Calculated properties

crystal	space group	functional	plasma energy [eV]	Fermi velocity v_F (rms) [×10⁵ m/s]	resistivity–mean free path product (ρλ) [×10⁻¹⁶ Ω m²]	smallest principal plasma frequency [eV]	maximum plasma frequency [eV]	ρ_0λ along the best axis [×10⁻¹⁶ Ω m²]
VCo4Ge2	R-3m	r2SCAN	2.41	2.34	22.5	2.04	2.58	20.1
tetragonal Hf-Zr-Rh compound HfZr₃Rh₄	P4/mmm	r2SCAN	6.09	5.22	7.20	5.79	6.24	6.77